| formula | space group | theory | V/N [Å3/atom] |
|---|---|---|---|
| tetragonal ZrSiC2 | No. 115 | r²SCAN | 13.3 |